DFT results

With DFT-PBE, we obtain for As2FeGaO6 (space group R3m) (remark: not the ground state) a magnetic moment per atom of 0.5 μ_B/atom. Calculations on otavite (cadmium carbonate) (space group R$\bar{3}$c) with HSE06@PBE yield a calculated bandgap of 4.7 eV. Calculations on a sheet of MoSe2 (two layers, turned 180°, Se over a hollow) with PBE+D3(BJ) yield an ionization energy of 5.1 eV. Calculations on HfGeSi2O8 (space group Imm2) (1 + 1 superlattice) with MACE-MPA-0 (machine-learned potential) yield a ΔH$_{f}$ of -2.7 eV/atom. With PBE+D3(BJ), we obtain for a sheet of In$_{2}$SeS a lattice parameter along the a axis of 3.936 Å, a nearest-neighbor distance averaged over all atoms of 2.594 Å and a geometric thickness (center to center of the outermost atoms) of 5.284 Å. With DFT-PBE, we obtain for Ta2MoCo (space group Fm-3m) a lattice parameter along the a axis of 6.312 Å, a mass per unit volume of 13.65 g/cc, a nearest-neighbor distance averaged over all atoms of 2.733 Å and an average distance between Mo and its 8 nearest neighbours of 2.733 Å. With PBE+D3(BJ), we obtain for a sheet of bismuth(III) telluride (untwisted bilayer, Te over a subsurface Te site of the other layer) a bilayer binding energy of 0.445 J m⁻². Calculations on orthorhombic Zr$_{2}$Mo (space group Fmmm) with DFT-r2SCAN yield a calculated bandgap of 0.0 eV. With DFT (LDA), we obtain for monoclinic BAlSbAs (space group Pm) (superlattice with 1/1 periodicity) a ΔH$_{f}$ of 0.2 eV/atom. With DFT-PBEsol, we obtain for Pb2HfTiN4 (space group Pmc21) (2 + 2 superlattice) an average volume per atom of 17 A^3/atom. With r2SCAN+D3(BJ), we obtain for monoclinic HfZrNb$_{2}$Se$_{8}$ (space group P2/m) an average volume per atom of 23 A^3/atom. With DFT-PBE, we obtain for monoclinic Cd$_{2}$ZnHgS$_{2}$Se$_{2}$ (space group Pm) (superlattice with 1/1 periodicity) a mass per unit volume of 5.604 g/cc, a nearest-neighbor distance averaged over all atoms of 2.519 Å, a lattice parameter along the a axis of 7.298 Å, a b of 4.193 Å, a unit-cell edge length c of 7.326 Å and a conventional-cell β of 109.6 °. Calculations on orthorhombic SnPbSi$_{4}$Ge$_{6}$ (space group Pmm2) (superlattice with 1/1 periodicity) with optB86b-vdW yield a calculated bandgap of 0.0 eV. Calculations on a sheet of platinum diselenide (bilayer, one layer rotated by 180°, Se over deeper-lying Se) with PW91 (remark: doubtful) yield a conduction band minimum below the vacuum level of 4.5 eV. With DFT-PBEsol, we obtain for orthorhombic KLaBi (space group Imm2) a near-Fermi-level density of states (DOS, window half-width ≈ 0.4 eV) of 0.675 states/eV per atom. With DFT-PBEsol, we obtain for cubic ScNbRu$_{2}$ (space group Fm$\bar{3}$m) a ΔH$_{f}$ of -0.5 eV/atom.